First-principles data

[BEEF-vdW] ordered LiSn0.5Ge0.5S2 (Cm) (remark: doubtful): directionally averaged hole effective mass (harmonic mean) = 0.755 m0
[r2SCAN+rVV10] RbHI2 (C2/c): directionally averaged hole effective mass (harmonic mean) = 0.850 m0
[r2SCAN+D3(BJ)-ATM] MgGa4P4S (R3m): directionally averaged hole effective mass (harmonic mean) = 0.293 m0
[r2SCAN] Al7NP6 (I-4m2): directionally averaged hole effective mass (harmonic mean) = 0.397 m0
[WC] HfSn2C3 (P3m1): directionally averaged hole effective mass (harmonic mean) = 0.479 m0
[vdW-DF3-opt1] Mg3Pb3Se5Te (P3m1): directionally averaged hole effective mass (harmonic mean) = 0.869 m0
[r2SCAN+D3(BJ)] BaSrV2O7 (C2): directionally averaged hole effective mass (harmonic mean) = 3.136 m0, max. Γ phonon freq. (computed cell) = 918.3 cm⁻¹
[PBEsol+D3(BJ)-ATM] MgCu2SiSe4 (I-42m): directionally averaged hole effective mass (harmonic mean) = 0.329 m0, G_VRH = 23.38 GPa, Hill-averaged Young's modulus = 63.42 GPa, elastic constant C11 = 95.65 GPa, elastic constant C12 = 68.67 GPa, elastic constant C13 = 62.29 GPa
[PBEsol] SrCa2O3 (Immm): directionally averaged hole effective mass (harmonic mean) = 1.177 m0, G_VRH = 26.91 GPa, Hill-averaged Young's modulus = 73.23 GPa, VRH Poisson's ratio = 0.361, isotropic aggregate VP = 5.662 km/s
[r2SCAN] Cs2AuF (R-3m): directionally averaged hole effective mass (harmonic mean) = 2.646 m0
[PBEsol] Mg2Zn4Se4STe (P1): directionally averaged hole effective mass (harmonic mean) = 0.316 m0, G_VRH = 21.60 GPa, Hill-averaged Young's modulus = 57.55 GPa, max. Γ phonon freq. (computed cell) = 336.2 cm⁻¹, mixing energy relative to Mg2Zn4S5Te and Mg2Zn4Se5Te in the P3 structure = -2.249 meV atom⁻¹, VRH Poisson's ratio = 0.332
[HSE06] ordered CdGeP0.5Sb0.5As (C2): directionally averaged hole effective mass (harmonic mean) = 0.088 m0
[r2SCAN] ordered Mg0.25Cd0.75S0.5Te0.5 (P3m1): directionally averaged hole effective mass (harmonic mean) = 0.342 m0
[PBEsol] MgAs2 (I4122): directionally averaged hole effective mass (harmonic mean) = 0.243 m0, G_VRH = 16.30 GPa, Hill-averaged Young's modulus = 43.21 GPa, elastic constant C11 = 46.33 GPa, elastic constant C12 = 37.25 GPa
[PBEsol] CsBe4P3 (P4/mmm): directionally averaged hole effective mass (harmonic mean) = 0.290 m0, G_VRH = 44.24 GPa, Hill-averaged Young's modulus = 105.3 GPa, elastic constant C11 = 153.8 GPa, elastic constant C12 = 8.84 GPa
[r2SCAN] ordered In0.75Al0.25Sb0.25P0.25As0.5 (Cm) (remark: doubtful: the gap is so narrow that the bands may be inverted): directionally averaged hole effective mass (harmonic mean) = 0.085 m0
[TASK] Ga4Al2P3As3 (P-4m2): directionally averaged hole effective mass (harmonic mean) = 0.247 m0
[r2SCAN] Ca2BiNbO6 (R-3): directionally averaged hole effective mass (harmonic mean) = 0.521 m0
[LDA] KCuS (Cmcm): directionally averaged hole effective mass (harmonic mean) = 1.138 m0
[PBEsol] Ac3LuO6 (Cm) (remark: doubtful): directionally averaged hole effective mass (harmonic mean) = 2.091 m0
[TASK] ordered K0.5Na0.5InI2 (P2/m): directionally averaged hole effective mass (harmonic mean) = 0.981 m0
[LDA] CdGaAsS (R3m): directionally averaged hole effective mass (harmonic mean) = 0.099 m0, G_VRH = 30.21 GPa, Hill-averaged Young's modulus = 79.57 GPa, elastic constant C11 = 118.7 GPa, elastic constant C12 = 49.99 GPa
[LDA] CaMgIn2I6 (Pm): directionally averaged hole effective mass (harmonic mean) = 0.538 m0
[HSE06] In3P2As (Cm): directionally averaged hole effective mass (harmonic mean) = 0.147 m0